AgCuCdSiSe₄ in I4̄, No. 82 was studied in strained cells' levels (r2SCAN, without spin-orbit coupling), where its valence-band deformation potential equals 1.7 eV.
Within AMSET without the carriers' screening of phonons (r2SCAN's bands fitted to HSE06's, with spin-orbit coupling), AgMg2GaSe4 in I-42m is found to have a μh (AMSET, 900 K) of 2 cm² V⁻¹ s⁻¹, a p-type PF_max (AMSET, 900 K) of 5.4 μW/(cm K²), a Seebeck coefficient calculated with AMSET at 900 K and a hole concentration of 10¹⁹ cm⁻³ of 568 μV K⁻¹, a peak p-type ZT at 900 K with an assumed lattice thermal conductivity of 0.39, an AMSET-calculated p-type mobility at 900 K along the axis with the second-highest mobility of 2 cm² V⁻¹ s⁻¹ and a 1/τ_POP (holes, pure crystal, 900 K) of 446.0 per ps.
Within r2SCAN+rVV10, the (100) surface of Ga3PSe3 in Pmn21 is found to have a surface energy of 0.64 J m⁻².
Ag₂HgGeTeS₃ in P1, No. 1 was studied in r2SCAN+rVV10, where its net spin moment equals 0.00 μB per atom.
Within r2SCAN, K₂BaBi₃O₉ in P3̄m1, No. 164 is found to have a density ρ of 7.15 g cm⁻³, a formation energy with respect to competing phases of 0 meV atom⁻¹, an E_coh of 3.92 eV/atom and a N(EF) of 0.05 per eV per atom.
Within HSEsol, Sr₂OTe in P4/nmm, No. 129 is found to have an ε(0) of 12.3.
Within r2SCAN, a (001) slab of Mg₃Zr₂O₇ in Cmcm, No. 63 (remark: may be polar) is found to have a surface energy of 3.09 J m⁻².
Within r2SCAN+U, AgAlO2 in P63/mmc is found to have a formation energy of -2.26 eV/atom.